When Mn transport along the coincidence interface of Rh(111) with β-Si3N4(0001) (lattices matched 25:3 by surface cells, in-plane rotation 30°, Si3N4 lattice strained to fit by 2% and 2%) is calculated with r2SCAN (remark: this method missed its lab check; an idealized interface), the total activation energy for diffusion along [-101] is 2.79 eV, the total activation energy for diffusion along [1-21] is 2.79 eV, the activation energy in the easiest direction minus the bulk value is -0.83 eV and the Qgb,min − Q_bulk + E_seg is -1.25 eV.
When Bi migration along the Σ5 (210)[001] symmetric tilt grain boundary in fcc Ir is calculated with RPBE (remark: the same calculation in r2SCAN missed its lab check), the total activation energy for diffusion along [001] is 2.89 eV, the total activation energy for diffusion along [1-20] is 3.35 eV, the activation energy in the easiest direction minus the bulk value is -0.36 eV and the Qgb,min − Q_bulk + E_seg is -2.79 eV.
We ran PBEsol on migration of silicon in the plane of the coincidence interface between Ir(111) and the Ti-terminated (111) face of TiN (lattices matched 16:13 by surface cells, in-plane rotation 13.9°, TiN lattice strained to fit by 0.8% and 0.8%) (remark: the same calculation in r2SCAN missed its lab check; an idealized interface; metastable, as the host can rebuild around the defect) and found that its total activation energy for diffusion along [-101] is 3.44 eV, its total activation energy for diffusion along [1-21] is 3.44 eV, its activation energy in the easiest direction minus the bulk value is -0.17 eV and its Qgb,min − Q_bulk + E_seg is -0.25 eV.
We ran RPBE on Ru diffusion along the coincidence interface of Rh(111) with Si-terminated 3C-SiC(111) (matched at 4:3 surface cells, rotated by 30°, SiC strained by 0.7% and 0.7%) (remark: the same calculation in r2SCAN missed its lab check; an idealized interface) and found that its total activation energy for diffusion along [-101] is 3.25 eV and its total activation energy for diffusion along [1-21] is 3.25 eV.
We ran PBEsol on Ag diffusion along the coincidence interface of Ru(0001) with Ti-terminated TiN(111) (matched at 16:13 surface cells, rotated by 13.9°, TiN strained by 0.3% and 0.3%) (remark: the same calculation in r2SCAN missed its lab check; an idealized interface) and found that its total activation energy for diffusion along [2-1-10] is 4.05 eV, its total activation energy for diffusion along [01-10] is 4.05 eV, its activation energy in the easiest direction minus the bulk value is -1.05 eV and its Qgb,min − Q_bulk + E_seg is -1.85 eV.
We ran r2SCAN+rVV10 on diffusion of ruthenium in bulk copper (remark: the same calculation in r2SCAN missed its lab check) and found that its Q (formation + migration) is 2.51 eV.
When Co diffusion along the Σ13 (31-40)[0001] symmetric tilt grain boundary in hcp Ru is calculated with RPBE (remark: the same calculation in r2SCAN missed its lab check), the total activation energy for diffusion along [0001] is 2.58 eV, the total activation energy for diffusion along [5-720] is 2.92 eV, the activation energy in the easiest direction minus the bulk value is -2.00 eV and the Qgb,min − Q_bulk + E_seg is -2.45 eV.
We ran r2SCAN on Ti diffusion along the coincidence interface of Ru(0001) with Ta-terminated WC-type TaN(0001) (matched at 16:13 surface cells, rotated by 13.9°, TaN strained by 2.2% and 2.2%) (remark: this method missed its lab check; an idealized interface) and found that its total activation energy for diffusion along [2-1-10] is 3.69 eV, its total activation energy for diffusion along [01-10] is 3.69 eV, its activation energy in the easiest direction minus the bulk value is -1.37 eV and its Qgb,min − Q_bulk + E_seg is -1.58 eV.
When Rh self-diffusion along the coincidence interface of Rh(111) with N-terminated wurtzite AlN(000-1) (lattices matched 4:3 by surface cells, in-plane rotation 30°, AlN lattice strained to fit by -0.1% and -0.1%) is calculated with RPBE (remark: the same calculation in r2SCAN missed its lab check; an idealized interface), the total activation energy for diffusion along [-101] is 1.85 eV and the total activation energy for diffusion along [1-21] is 1.85 eV.
When S diffusion along the Σ5 (310)[001] symmetric tilt grain boundary in fcc Rh is calculated with r2SCAN (remark: this method missed its lab check), the total activation energy for diffusion along [001] is 1.26 eV, the total activation energy for diffusion along [1-30] is 1.24 eV, the activation energy in the easiest direction minus the bulk value is -0.93 eV and the Qgb,min − Q_bulk + E_seg is -2.77 eV.
We ran RPBE on grain-boundary diffusion of C along the Σ11 (113)[1-10] symmetric tilt boundary of fcc Au (remark: the same calculation in r2SCAN missed its lab check) and found that its total activation energy for diffusion along [1-10] is 0.50 eV, its total activation energy for diffusion along [33-2] is 0.69 eV, its activation energy in the easiest direction minus the bulk value is 0.01 eV and its Qgb,min − Q_bulk + E_seg is -0.42 eV.
When migration of indium in the plane of the coincidence interface between Rh(111) and the Ti-terminated (111) face of TiN (lattices matched 16:13 by surface cells, in-plane rotation 13.9°, TiN lattice strained to fit by -0.4% and -0.4%) is calculated with PBEsol (remark: the same calculation in r2SCAN missed its lab check; an idealized interface; metastable, as the host can rebuild around the defect), the total activation energy for diffusion along [-101] is 3.38 eV, the total activation energy for diffusion along [1-21] is 3.38 eV, the activation energy in the easiest direction minus the bulk value is -0.39 eV and the Qgb,min − Q_bulk + E_seg is -0.65 eV.
When Ag diffusion along the coincidence interface of Ir(111) with O-terminated α-quartz SiO2(0001) (matched at 13:4 surface cells, rotated by 13.9°, SiO2 strained by -0.4% and -0.4%) is calculated with PBEsol (remark: the same calculation in r2SCAN missed its lab check; an idealized interface), the total activation energy for diffusion along [-101] is 2.02 eV, the total activation energy for diffusion along [1-21] is 2.02 eV, the activation energy in the easiest direction minus the bulk value is -2.39 eV and the Qgb,min − Q_bulk + E_seg is -4.03 eV.
When H diffusion along the Σ3 (112)[1-10] symmetric tilt grain boundary in bcc Nb is calculated with RPBE (remark: the same calculation in r2SCAN missed its lab check), the total activation energy for diffusion along [1-10] is 0.16 eV, the total activation energy for diffusion along [11-1] is 0.18 eV, the activation energy in the easiest direction minus the bulk value is 0.01 eV and the Qgb,min − Q_bulk + E_seg is 0.04 eV.
When Zr diffusion along the coincidence interface of Cu(111) with Al-terminated α-Al2O3(0001) (matched at 13:4 surface cells, rotated by 13.9°, Al2O3 strained by -4.2% and -4.2%) is calculated with RPBE (remark: the same calculation in r2SCAN missed its lab check; an idealized interface; metastable, as the host can rebuild around the defect; the cell's two interfaces act on each other across the thin layer), the total activation energy for diffusion along [-101] is 2.24 eV, the total activation energy for diffusion along [1-21] is 2.24 eV, the activation energy in the easiest direction minus the bulk value is 0.86 eV and the Qgb,min − Q_bulk + E_seg is -1.60 eV.
We ran RPBE on Cl diffusion along the coincidence interface of Cu(111) with β-Si3N4(0001) (matched at 9:1 surface cells, rotated by 0°, Si3N4 strained by -0.3% and -0.3%) (remark: the same calculation in r2SCAN missed its lab check; an idealized interface) and found that its total activation energy for diffusion along [-101] is 1.49 eV and its total activation energy for diffusion along [1-21] is 1.49 eV.
When Si diffusion along the coincidence interface of Cu(111) with Si-terminated 3C-SiC(111) (lattices matched 13:9 by surface cells, in-plane rotation 13.9°, SiC lattice strained to fit by -1.4% and -1.4%) is calculated with PBEsol (remark: the same calculation in r2SCAN missed its lab check; an idealized interface), the total activation energy for diffusion along [-101] is 2.08 eV and the total activation energy for diffusion along [1-21] is 2.08 eV.
When Cl diffusion along the coincidence interface of Cu(111) with N-terminated wurtzite AlN(000-1) (lattices matched 13:9 by surface cells, in-plane rotation 13.9°, AlN lattice strained to fit by -2.2% and -2.2%) is calculated with RPBE (remark: the same calculation in r2SCAN missed its lab check; an idealized interface; the cell's two interfaces act on each other across the thin layer), the total activation energy for diffusion along [-101] is 0.61 eV, the total activation energy for diffusion along [1-21] is 0.61 eV, the activation energy in the easiest direction minus the bulk value is -0.64 eV and the Qgb,min − Q_bulk + E_seg is -1.97 eV.
When Br diffusion along the coincidence interface of Rh(111) with Al-terminated α-Al2O3(0001) (lattices matched 3:1 by surface cells, in-plane rotation 30°, Al2O3 lattice strained to fit by -2.2% and -2.2%) is calculated with RPBE (remark: the same calculation in r2SCAN missed its lab check; an idealized interface; the cell's two interfaces act on each other across the thin layer), the total activation energy for diffusion along [-101] is 1.85 eV, the total activation energy for diffusion along [1-21] is 1.85 eV, the activation energy in the easiest direction minus the bulk value is -0.86 eV and the Qgb,min − Q_bulk + E_seg is -2.47 eV.
When B diffusion along the coincidence interface of Rh(111) with O-terminated α-quartz SiO2(0001) (lattices matched 13:4 by surface cells, in-plane rotation 13.9°, SiO2 lattice strained to fit by -1.5% and -1.5%) is calculated with RPBE (remark: the same calculation in r2SCAN missed its lab check; an idealized interface; metastable, as the host can rebuild around the defect; a path might leave an antisite behind; some host atoms leave their sites in the lowest form), the total activation energy for diffusion along [-101] is 2.41 eV, the total activation energy for diffusion along [1-21] is 2.41 eV, the activation energy in the easiest direction minus the bulk value is 0.37 eV and the Qgb,min − Q_bulk + E_seg is -2.72 eV.
We ran PBEsol on F diffusion along the Σ13 (431)[-111] symmetric tilt grain boundary in bcc Mo (remark: the same calculation in r2SCAN missed its lab check) and found that its total activation energy for diffusion along [-111] is 0.65 eV, its total activation energy for diffusion along [2-57] is 1.81 eV, its activation energy in the easiest direction minus the bulk value is 0.00 eV and its Qgb,min − Q_bulk + E_seg is -2.28 eV.
We ran RPBE on F diffusion along the coincidence interface of Ir(111) with Si-terminated 3C-SiC(111) (matched at 4:3 surface cells, rotated by 30°, SiC strained by 1.9% and 1.9%) (remark: the same calculation in r2SCAN missed its lab check; an idealized interface) and found that its total activation energy for diffusion along [-101] is 2.22 eV, its total activation energy for diffusion along [1-21] is 2.22 eV, its activation energy in the easiest direction minus the bulk value is -0.59 eV and its Qgb,min − Q_bulk + E_seg is -3.07 eV.
When O diffusion along the Σ13 (510)[001] STGB in bcc W is calculated with PBEsol (remark: the same calculation in r2SCAN missed its lab check), the total activation energy for diffusion along [001] is 0.74 eV, the total activation energy for diffusion along [1-50] is 3.30 eV, the activation energy in the easiest direction minus the bulk value is 0.54 eV and the Qgb,min − Q_bulk + E_seg is -2.68 eV.